With DFT (r2SCAN), we obtain for Au2CrO2 (space group P-3m1) (+1% biaxial strain in the (0001) plane) a min. optical phonon freq. at Γ (imag. as negative) of 18.81 cm⁻¹.